Relaxed structures from a DFT study of the ligand transfer O* + BBr3 → O-BBr2* + Br*, which hands Br to a top Ti atom (originally bonded to 5 O) on bare rutile TiO2(110)

They can include metastable forms and reference structures, such as a clean host or a free molecule. Learned potentials proposed many of the starting structures, and made any amorphous part.

A slab (BBr3H12O78Ti36), relaxed in r2SCAN+rVV10 with the first 54 atoms held:
130
Lattice="10.9719 0 0 3.3121 10.4601 0 0 0 27.5" pbc="T T F"
H 0.693 0.504 6
H 3.074 2.247 6
H 5.455 3.991 6
H 7.835 5.734 6
H 10.216 7.477 6
H 12.597 9.221 6
H 6.201 1.511 6.433
O 2.484 1.582 6.391
O 4.865 3.325 6.391
H 8.581 3.255 6.433
H 10.962 4.998 6.433
O 7.245 5.068 6.391
H 2.371 6.741 6.433
O 9.626 6.812 6.391
H 4.751 8.485 6.433
O 12.007 8.555 6.391
H 7.132 10.228 6.433
O 3.415 10.299 6.391
O 6.676 0.872 7.001
O 9.057 2.615 7.001
O 11.438 4.358 7.001
O 2.846 6.102 7.001
O 5.227 7.845 7.001
O 7.608 9.588 7.001
Ti 0 0 8.27
Ti 5.486 0 8.27
O 9.032 0.152 8.27
O 4.321 1.591 8.27
Ti 2.381 1.743 8.27
Ti 7.867 1.743 8.27
O 11.413 1.895 8.27
O 6.701 3.335 8.27
Ti 4.761 3.487 8.27
Ti 10.247 3.487 8.27
O 2.821 3.639 8.27
O 9.082 5.078 8.27
Ti 1.656 5.23 8.27
Ti 7.142 5.23 8.27
O 5.202 5.382 8.27
O 11.463 6.821 8.27
Ti 4.037 6.973 8.27
Ti 9.523 6.973 8.27
O 7.583 7.125 8.27
O 2.871 8.565 8.27
Ti 6.417 8.717 8.27
Ti 11.903 8.717 8.27
O 9.963 8.869 8.27
O 5.252 10.308 8.27
O 6.676 0.872 9.538
O 9.057 2.615 9.538
O 11.438 4.358 9.538
O 2.846 6.102 9.538
O 5.227 7.845 9.538
O 7.608 9.588 9.538
O 0.029 0.009 10.293
O 2.394 1.743 10.313
O 4.76 3.474 10.293
O 7.163 5.231 10.292
O 9.538 6.968 10.307
O 11.912 8.708 10.292
Ti 5.934 4.333 11.399
Ti 13.136 9.615 11.399
O 8.628 0.702 11.546
O 4.752 1.027 11.549
O 7.113 2.764 11.533
O 4.81 5.941 11.547
Ti 8.352 6.098 11.489
Ti 10.727 7.836 11.488
O 3.303 8.009 11.533
O 5.671 9.735 11.549
Ti 1.263 0.92 11.579
Ti 6.678 0.878 11.566
O 11.002 2.451 11.568
Ti 3.515 2.579 11.579
O 2.427 4.206 11.568
O 9.495 4.518 11.557
O 11.883 6.267 11.557
O 7.185 7.673 11.556
Ti 5.226 7.845 11.565
O 9.572 9.421 11.556
Ti 9.068 2.609 11.688
Ti 11.442 4.358 11.677
Ti 2.856 6.099 11.689
Ti 7.616 9.584 11.691
O 2.394 1.738 12.844
O 4.795 3.487 12.828
O 7.151 5.2 12.82
O 9.538 6.966 12.85
O 11.943 8.709 12.82
O 3.316 10.439 12.828
O 6.675 0.887 13.519
O 9.037 2.617 13.537
O 11.433 4.376 13.528
O 2.861 6.13 13.538
O 5.224 7.859 13.519
O 7.605 9.603 13.54
Ti 0.019 0.011 14.616
Ti 4.759 3.481 14.617
Ti 7.149 5.212 14.603
Ti 11.932 8.714 14.603
Ti 9.506 7.01 14.694
Ti 5.604 0.098 14.824
O 7.576 7.096 14.837
Ti 6.299 8.643 14.823
O 10.005 8.876 14.836
O 9.078 0.12 14.941
O 4.318 1.612 14.943
O 11.417 1.853 14.897
O 2.873 3.632 14.896
O 9.048 5.126 14.95
O 5.23 5.337 14.941
O 11.44 6.877 14.95
O 5.246 10.326 14.942
Ti 7.917 1.771 15.027
O 6.681 3.366 14.963
Ti 10.258 3.51 14.998
Ti 12.615 5.236 14.998
Ti 4.007 6.942 15.028
O 2.86 8.603 14.964
Ti 2.377 1.763 15.14
O 6.683 0.841 16.048
O 5.266 7.838 16.049
O 9.081 2.627 16.092
O 11.441 4.366 16.071
O 2.839 6.091 16.093
O 7.701 9.473 16.203
B 8.05 8.979 17.375
Br 2.312 1.853 17.503
Br 9.245 7.376 17.494
Br 7.527 9.635 19.08
